## H-terminated Si(100)-(2×1) with one H per dimer atom, reaction Si-H* + MoO2Cl2 → Si-Cl* + MoHO2Cl (ligand's swap with surface hydrogen), 1.18 nm² supercell
transition-state theory on HSE06-D3(BJ)//r2SCAN+rVV10 results
remark: not checked against measurements
common logarithm of the barrier-crossing frequency per free site, in s⁻¹, from the gas at 1 Torr and 100 °C: -4.4
common logarithm of the barrier-crossing frequency per free site, in s⁻¹, from the gas at 1 Torr and 200 °C: -3.4
common logarithm of the barrier-crossing frequency per free site, in s⁻¹, from the gas at 1 Torr and 300 °C: -2.7
common logarithm of the barrier-crossing frequency per free site, in s⁻¹, from the gas at 1 Torr and 400 °C: -2.1
log10[k(100 °C)/s⁻¹], starting from the adsorbed state: -0.4
log10[k(200 °C)/s⁻¹], starting from the adsorbed state: 2.3